Computed values

* bare W(110), reaction Hf(MeCp)2Me(OMe) → C14H19HfO* + H* (by C-H scission; Hf(MeCp)2Me(OMe) = methoxo(methyl)bis(methylcyclopentadienyl)hafnium), 1.13 nm² cell: r2SCAN+rVV10 (remark: crowded by its periodic images) Bader partial charge on the reacting C atom in the transition-state structure -0.41 e, Bader partial charge on the reacting H atom in the transition-state structure -0.13 e
* extra N atom at an interstitial site inside free-standing monolayer WSi<sub>2</sub>N<sub>4</sub>: HSE06 hybrid DFT (remark: the same atoms are lower as another defect; such sites, shapes and spins missed their lab check) net spin magnetic moment (q = +1) 0.0 Bohr magnetons, net spin magnetic moment (q = 0) 1 Bohr magnetons, net spin magnetic moment (q = -1) 0.0 Bohr magnetons, net spin magnetic moment (q = -2) 1 Bohr magnetons
* NbAs [I41md], free-standing 1.77 nm thick (001) film, 12 atomic layers, unlike faces with the top one Nb-terminated: RPBE on rescaled r2SCAN geometries N(E<sub>F</sub>) 0.389 states/(eV atom)
* monoclinic HfO2(001) between TaN(001) electrodes, O atom (bonded to 2 Hf at 1.93 to 2.15 Å and 1 Ta at 2.11 Å; 2.0 Å into the monoclinic HfO2(001) from the electrode's outer plane) in a stack: r2SCAN ΔSCF (remark: atoms' shifts narrowly missed their lab check; one small model of the interface; the stack has a lower, rebuilt form; the oxide's binding energies are probably too high) BE(O 1s) from the Fermi level after calibration against a single measured line 531.36 eV
* H-covered GaN(0001)-2×2 with N adatoms, reaction Ga(CH3)3(g) + H* → Ga(CH3)2* + CH4(g) (exchange with a surface group; the molecule's C atom bonds to the surface group's H atom, and the rest of the molecule stays on the surface) at a surface N adatom, 1.05 nm² cell: transition-state theory on r2SCAN+rVV10 (remark: not checked against measurements; a lower path may exist) log10 of the reaction rate per free site in s⁻¹ from the gas at 1 Torr and 700 °C -2.0, log10 of the reaction rate per free site in s⁻¹ from the gas at 1 Torr and 900 °C -1.4, log10 of the reaction rate per free site in s⁻¹ from the gas at 1 Torr and 1100 °C -1.0
* free-standing (0001) film of 4 cation layers cut from hexagonal (P-3m1) La2O3, indexed on a 3.9 × 3.9 × 6.1 Å cell, in-plane lattice relaxed, with areas as cut, bare: one-shot HSE06 on r2SCAN+rVV10 orbitals and geometries (remark: not checked against measurements) γ<sub>surf</sub> (mean of both faces) 0.64 J/m^2, energy relative to the bulk hexagonal (P-3m1) phase 267.8 meV per cation
* sinoite (Si<sub>2</sub>N<sub>2</sub>O), O-on-N antisite defect, charge -2, spin 1/2, about C1 symmetry, nucleus: Si with 1 O at 1.64 Å and 3 N at 1.71 to 1.73 Å, 3.17 Å from the atom with the most spin: DD-PBE0 on HSE06 geometries (remark: this charge is never the stable one) site spin magnetisation (Voronoi-cell integration) 0.014 electrons
* ferromagnetic Ni(111) slab with one Ru-for-Ni substitution 2.0 Å below the surface: RPBE on rescaled rev-vdW-DF2 geometries (remark: the same calculation in rev-vdW-DF2 missed its lab check on pure metals) ΔE for host + Ru(s) → host with Ru replacing one Ni + Ni(s, ferromagnetic) 0.43 eV, energy change on moving the impurity to this site from an equivalent site 4.0 Å below the surface -0.02 eV